{"formula": "GeSiC2", "sg": "No. 160", "case": "point defect Cu_i^×, 28-atom cell, from the pure elements", "xc": "PET-OMat-S (machine-learned potential)", "defect formation enthalpy ΔHf [eV]": 4.0}
{"formula": "ZrCuSi2", "sg": "P4/nmm", "case": "neutral Si vacancy (4-fold site), under -1% of biaxial strain in the (001) plane (on the ordered crystal's own axes), 32-atom cell, from the pure elements", "xc": "DFT-PBE", "defect formation enthalpy ΔHf [eV]": 2.1}
{"formula": "Cd2HgZnS4", "sg": "P3m1", "case": "neutral Zn vacancy, 32-atom cell, from the pure elements", "xc": "PET-MAD-S 1.6+D3(BJ) (machine-learned potential)", "defect formation enthalpy ΔHf [eV]": 4.1}
{"formula": "ilmenite-type zinc tin trioxide", "sg": "No. 148", "case": "point defect V_Zn^×, 40-atom cell, from the pure elements", "xc": "DFT-PBE", "defect formation enthalpy ΔHf [eV]": 5.9}
{"formula": "TiV3Al2C2", "sg": "No. 156", "case": "point defect Al_V^× (site 1 of 3), 32-atom cell, from the pure elements", "xc": "optB88-vdW", "remark": "doubtful: it includes the strain energy of another functional's geometry", "defect formation enthalpy ΔHf [eV]": 1.6}
{"formula": "MgZn4O5", "sg": "No. 160", "case": "point defect V_Zn^× (site 1 of 4), 30-atom cell, from the pure elements", "xc": "MACE-MPA-0+D3(BJ) (machine-learned potential)", "defect formation enthalpy ΔHf [eV]": 5.0}
{"formula": "KH2N", "sg": "No. 11", "case": "point defect V_H^×, 32-atom cell, from the pure elements", "xc": "DFT-PBEsol", "remark": "doubtful: it includes the strain energy of another functional's geometry", "defect formation enthalpy ΔHf [eV]": 2.6}
{"formula": "GeSi4", "sg": "Cm", "case": "neutral Ge interstitial, 30-atom cell, Si-rich", "xc": "DFT-PBE", "defect formation enthalpy ΔHf [eV]": 3.3}
{"formula": "Cd3Zn2S5", "sg": "No. 8", "case": "point defect H_i^×, 30-atom cell, from the pure elements", "xc": "SevenNet-l3i5 (machine-learned potential)", "defect formation enthalpy ΔHf [eV]": 0.8}
{"formula": "SnSi4", "sg": "Cm", "case": "neutral O interstitial, 30-atom cell, Si-rich", "xc": "DFT-r2SCAN", "remark": "doubtful: it includes the strain energy of another functional's geometry", "defect formation enthalpy ΔHf [eV]": -3.3}
{"formula": "InGaTe2", "sg": "No. 166", "case": "point defect Ga_Te^×, 28-atom cell, from the pure elements", "xc": "DFT-PBEsol", "defect formation enthalpy ΔHf [eV]": 0.7}
{"formula": "Hg2AsI", "sg": "No. 160", "case": "point defect Hg_I^×, 28-atom cell, from the pure elements", "xc": "DFT-PBE", "defect formation enthalpy ΔHf [eV]": 1.7}
{"formula": "IrPtNi2Si4", "sg": "No. 6", "case": "point defect Ni_i^×, 32-atom cell, from the pure elements", "xc": "DFT-r2SCAN", "remark": "doubtful: it includes the strain energy of another functional's geometry", "defect formation enthalpy ΔHf [eV]": 0.6}
{"formula": "CoNi3Si8", "sg": "Cmmm", "case": "neutral Si vacancy (next to 2 Co, 2 Ni and 6 Si), 24-atom cell, from the pure elements", "xc": "DFT-PBEsol", "defect formation enthalpy ΔHf [eV]": 1.9}
{"formula": "LaYAl2O6", "sg": "R32", "case": "neutral Y-on-La antisite, 40-atom cell, from the pure elements", "xc": "PET-OMat-S+D3(BJ) (machine-learned potential)", "defect formation enthalpy ΔHf [eV]": 0.0}
{"formula": "Mg3NF3", "sg": "Pm-3m", "case": "neutral N interstitial, 28-atom cell, from the pure elements", "xc": "AM05", "remark": "doubtful: it includes the strain energy of another functional's geometry", "defect formation enthalpy ΔHf [eV]": 4.5}
{"formula": "GeSi2", "sg": "No. 164", "case": "point defect F_i^×, 24-atom cell, Si-rich", "xc": "DFT-PBEsol", "defect formation enthalpy ΔHf [eV]": -1.6}
{"formula": "WMo3Te8", "sg": "No. 25", "case": "point defect V_Mo^× (site 2 of 3), 24-atom cell, from the pure elements", "xc": "DFT (LDA)", "remark": "doubtful: the cell isn't fully relaxed", "defect formation enthalpy ΔHf [eV]": 3.1}
{"formula": "W3MoS2Se6", "sg": "No. 6", "case": "point defect V_W^× (site 1 of 3), 24-atom cell, from the pure elements", "xc": "r²SCAN+rVV10", "remark": "doubtful: it includes the strain energy of another functional's geometry", "defect formation enthalpy ΔHf [eV]": 5.1}
{"formula": "Cd2SeTe", "sg": "No. 160", "case": "point defect Se_Te^×, 28-atom cell, from the pure elements", "xc": "DFT-PBE", "remark": "doubtful: it includes the strain energy of another functional's geometry", "defect formation enthalpy ΔHf [eV]": -0.6}
{"formula": "SnGe4SiN8", "sg": "No. 12", "case": "point defect Si_Ge^× (4-fold site), 28-atom cell, from the pure elements", "xc": "revTPSS", "remark": "doubtful: it includes the strain energy of another functional's geometry", "defect formation enthalpy ΔHf [eV]": -1.7}
{"formula": "WMo3Se3Te5", "sg": "No. 156", "case": "point defect V_Se^× (site 3 of 3), 36-atom cell, from the pure elements", "xc": "DFT-PBE", "remark": "doubtful: it includes the strain energy of another functional's geometry", "defect formation enthalpy ΔHf [eV]": 2.9}
{"formula": "VReB4", "sg": "P-6m2", "case": "neutral B vacancy (site 1 of 2), 24-atom cell, from the pure elements", "xc": "MACE-MPA-0 (machine-learned potential)", "defect formation enthalpy ΔHf [eV]": 2.1}
{"formula": "Pb2AlNbO6", "sg": "No. 6", "case": "point defect H_i^×, 30-atom cell, from the pure elements", "xc": "rev-vdW-DF2", "remark": "doubtful: it includes the strain energy of another functional's geometry", "defect formation enthalpy ΔHf [eV]": 1.3}
{"formula": "InSb3Se3Te3", "sg": "No. 1", "case": "point defect Se_Sb^× (site 3 of 3), 30-atom cell, from the pure elements", "xc": "r²SCAN+D3(BJ)", "remark": "doubtful: it includes the strain energy of another functional's geometry", "defect formation enthalpy ΔHf [eV]": 1.2}
{"formula": "HfZrTiN3", "sg": "No. 156", "case": "point defect V_Ti^×, 24-atom cell, from the pure elements", "xc": "SevenNet-l3i5 (machine-learned potential)", "defect formation enthalpy ΔHf [eV]": 3.4}
{"formula": "Nb2CSn MAX phase", "case": "point defect V_Nb^×, 32-atom cell, from the pure elements", "xc": "DFT-r2SCAN", "remark": "doubtful: it includes the strain energy of another functional's geometry", "defect formation enthalpy ΔHf [eV]": 2.6}
{"formula": "Al4P3As", "sg": "R3m", "case": "neutral As vacancy, 32-atom cell, from the pure elements", "xc": "DFT (LDA)", "remark": "doubtful: it includes the strain energy of another functional's geometry", "defect formation enthalpy ΔHf [eV]": 4.0}
{"formula": "WMoN2", "sg": "P3m1", "case": "neutral Mo vacancy (site 2 of 2), 32-atom cell, from the pure elements", "xc": "PET-OMAD-S (machine-learned potential)", "defect formation enthalpy ΔHf [eV]": -0.2}
{"formula": "SiGe5N8", "sg": "No. 82", "case": "point defect V_Ge^× (site 2 of 2), 28-atom cell, from the pure elements", "xc": "MS2", "remark": "doubtful: it includes the strain energy of another functional's geometry", "defect formation enthalpy ΔHf [eV]": 7.2}
{"formula": "HgZnO2", "sg": "P3m1", "case": "neutral O vacancy (4-fold site), 36-atom cell, from the pure elements", "xc": "DFT-PBE", "defect formation enthalpy ΔHf [eV]": 2.2}
{"formula": "ZrNbCN", "sg": "No. 123", "case": "point defect V_C^×, 32-atom cell, from the pure elements", "xc": "DFT-PBE", "defect formation enthalpy ΔHf [eV]": 0.8}